Calculated properties

an O vacancy with added F near the interface of amorphous Al2O3 on amorphous InGaZn4O7 (1.0 Å into the amorphous InGaZn4O7 from interface 1) was studied in HSE06 (remark: one site in one model; a lower structure may be missing; not checked against measurements), where its binding energy of F relative to a free F atom (positive if bound), Fermi level at the VBM of amorphous InGaZn<sub>4</sub>O<sub>7</sub> equals 3.06 eV, its fluorine binding energy (positive when bound, relative to the free atom) for a midgap Fermi level in amorphous InGaZn<sub>4</sub>O<sub>7</sub> equals 4.29 eV and its binding energy of F relative to a free F atom (positive if bound), Fermi level at the CBM of amorphous InGaZn<sub>4</sub>O<sub>7</sub> equals 5.53 eV.
O vacancy with added F near the amorphous HfO<sub>2</sub>/amorphous InGaZn<sub>4</sub>O<sub>7</sub> interface (distance from interface 1 into the amorphous InGaZn<sub>4</sub>O<sub>7</sub>: 6.7 Å) was studied in HSE06 (remark: one site in one model; not checked against measurements), where its energy required to remove the F atom to a free neutral atom at fixed defect charge +1 equals 5.94 eV.
Within HSE06, V_O–F complex near the a-SiO<sub>2</sub>/a-InGaZnO<sub>4</sub> interface, model 2 (distance from interface 1 into the amorphous InGaZnO<sub>4</sub>: 6.6 Å) (remark: one site in one model; not checked against measurements) is found to have an energy required to remove the F atom to a free neutral atom at fixed defect charge +1 of 6.16 eV and a binding energy of F relative to a free F atom (positive if bound), Fermi level at the CBM of amorphous InGaZnO<sub>4</sub> of 5.52 eV.
a Si dangling bond (backed by three C) with added F near the interface of SiO2 on 4H-SiC(1-100) (0.3 Å into the 4H-SiC from interface 1) was studied in r2SCAN (remark: one site in one model; the site was built around H, so may be tight; a lower structure may be missing; not checked against measurements), where its energy required to remove the F atom to a free neutral atom at fixed defect charge 0 equals 6.56 eV, its fluorine binding energy referenced to the isolated atom (ε<sub>F</sub> = E<sub>VBM</sub> of 4H-SiC, positive if favorable) equals 5.47 eV, its binding energy relative to an isolated F atom with the Fermi level at midgap of 4H-SiC (positive = bound) equals 6.56 eV and its binding energy relative to an isolated F atom with the Fermi level at the conduction band minimum of 4H-SiC (positive = bound) equals 6.50 eV.
Within HSE06, defect complex of Sn_Ga and F near the interface of amorphous Al<sub>2</sub>O<sub>3</sub> on amorphous InGaZnO<sub>4</sub> (distance from interface 1 into the amorphous InGaZnO<sub>4</sub>: 2.5 Å) (remark: one site in one model; includes a wider rearrangement of the stack; not checked against measurements) is found to have a binding energy of F relative to a free F atom (positive if bound), Fermi level at the VBM of amorphous InGaZnO<sub>4</sub> of 1.53 eV, a fluorine binding energy (positive when bound, relative to the free atom) for a midgap Fermi level in amorphous InGaZnO<sub>4</sub> of 2.84 eV and a binding energy of F relative to a free F atom (positive if bound), Fermi level at the CBM of amorphous InGaZnO<sub>4</sub> of 4.15 eV.
Within HSE06, a Si dangling bond (backed by two O and one Si) with added F near the interface of SiO2 on Si(110) (1.4 Å into the amorphous SiO2 from interface 1) (remark: one site in one model; the site was built around H, so may be tight; a lower structure may be missing; not checked against measurements) is found to have an energy required to remove the F atom to a free neutral atom at fixed defect charge 0 of 6.53 eV, a binding energy relative to an isolated F atom with the Fermi level at the Si valence band maximum (positive = bound) of 5.91 eV, an energy required to remove F as a free atom with E<sub>F</sub> at the center of the Si bandgap of 6.48 eV and a binding energy relative to an isolated F atom with the Fermi level at the Si conduction band minimum (positive = bound) of 6.53 eV.